Simulation summary

| Crystal | Case | Theory | Remark | ¹⁷O C_Q [MHz] | Electric field gradient asymmetry parameter |
|---|---|---|---|---|---|
| amorphous In-Zn-O with In:Zn = 1:2 | O atom (bonded to 1 In and 3 Zn; 3.31 Å from the defect) at an O vacancy (charge +2; the missing O was bonded to 2 In and 2 Zn; nearest metals Zn at 2.1 Å, Zn at 2.3 Å, In at 2.4 Å, In at 2.4 Å and Zn at 2.8 Å) | r2SCAN | such values missed their lab check; a learned potential made the glass; includes a lasting rearrangement of the glass | 3.55 | 0.47 |